Computed values

Calculations on free-standing 2H-phase MoTe$_2$ monolayer with one Te atom replaced by CH$_3$ with rev-vdW-DF2 (remark: the same atoms are lower as another defect; a lower bound, as the guest's own compounds aren't counted; not checked against measurements) yield an E$_{form}$ (neutral), Mo-rich, C from graphite and H from H$_2$(g) of 1.88 eV and an E$_{form}$ (neutral), Te-rich, C from graphite and H from H$_2$(g) of 2.15 eV. With TASK, we obtain for an O vacancy with 2 F atoms added near the interface between HfO$_2$ and Ge(001) (a-HfO$_2$ region, 0.4 Å from interface 1 (top face of Ge(001) facing HfO$_2$)) (remark: one site in one model; includes a wider rearrangement of the stack; the same calculation in HSE06 missed its lab check) a thermodynamic charge-state transition energy (0/-2) from the top of the germanium valence band of 0.72 eV. With r2SCAN+rVV10, we obtain for the clean Ru(0001) surface after uptake of 5.3 I atoms/nm² (simulation cell with a 0.76 nm² cross-section parallel to the surface) a Bader charge averaged over added iodine atoms that occupy fcc hollow sites and bind 3 Ru each of -0.23 e and a mean bond length d_I–Ru of an fcc-site I adatom bonded to 3 Ru of 2.740 Å. With rev-vdW-DF2 on r2SCAN+rVV10 geometries, we obtain for the reaction Si-O + CH3OH → Si-OCH3 + H-O of one molecule with one Si-O bond in porous organosilicate glass (SiCOH) with two methyl groups to three Si (modelled as Si27C18O45H54) (at one 1.62 Å bond picked as typical, with the attacked Si bonded to 3 O and 1 C, and the leaving O to 2 Si at an angle of 150° to the bond) (remark: barely checked against measurements; the glass is a bond-switching model; probably about 0.2 eV too low, to judge by coupled cluster on molecules) a transition-state energy relative to the gas-phase molecule and pristine glass of 1.22 eV and a barrier height from the molecule's lowest-energy configuration adjacent to the bond of 1.61 eV. With PW6B95-D3(BJ)//ωB97X-D3(BJ), we obtain for the gas-phase abstraction pathway from Ga(CH$_3$)$_3$ + O to Ga(CH$_2$)(CH$_3$)$_2$ + OH (remark: the same calculation in ωB97M-V missed its lab check on activation energies; the saddle lies below the separated products) an enthalpic barrier at 298 K from infinitely separated reactants along the triplet reaction path of -60.6 kJ/mol. Calculations on $\mathrm{S_{i}}$ diffusion in wurtzite zinc(II) oxide (path: the lowest for long-range travel within one plane, charge +2) with r2SCAN (remark: a rival form or path lies close; not checked against measurements) yield a migration barrier at a hydrostatic volumetric strain of -1.5% of 0.789 eV, a migration barrier at a hydrostatic volumetric strain of +1.5% of 0.942 eV, a hopping barrier for (001) biaxial strain of -2% of 0.720 eV, a lowest migration barrier over all orientations with uniaxial stress along [100] giving -1% strain of 0.876 eV and a lowest migration barrier over all orientations with uniaxial stress along [100] giving +1% strain of 0.896 eV. With transition-state theory with Eckart tunneling on CCSD(T)//ωB97X-D3(BJ) (ωB97X-V for some structures), we obtain for the gas-phase protolysis WH2(O)Cl2 + H2 → WH3(O)Cl + HCl (remark: the same calculation in ωB97M-V missed its lab check on rates; its basis overbinds saddles with such heavy atoms, so the barrier is probably too low) a base-10 logarithm of the limiting high-pressure rate constant k$_∞$ in cm³ molecule⁻¹ s⁻¹ at 100 °C of -27.6, a base-10 logarithm of the limiting high-pressure rate constant k$_∞$ in cm³ molecule⁻¹ s⁻¹ at 200 °C of -24.3, a base-10 logarithm of the limiting high-pressure rate constant k$_∞$ in cm³ molecule⁻¹ s⁻¹ at 300 °C of -22.1 and a base-10 logarithm of the limiting high-pressure rate constant k$_∞$ in cm³ molecule⁻¹ s⁻¹ at 400 °C of -20.6. Calculations on inward H transport at the C54-TiSi$_2$(131) surface terminated by both Si and Ti (axes a < b < c, the most weakly bound atom of an adsorbed layer of 9.5 H atoms/nm² (7 per cell), with the others left on the surface, from its most stable site up to 2.15 Å deep to that 2.15 to 4.3 Å deep, no tunneling) with r2SCAN+rVV10 + harmonic transition-state theory on rescaled rev-vdW-DF2 geometries and vibrations (remark: not checked against measurements) yield a log₁₀[k(200 °C)/s⁻¹] of 7.2, a log₁₀[k(300 °C)/s⁻¹] of 8.2 and a log₁₀[k(400 °C)/s⁻¹] of 8.9.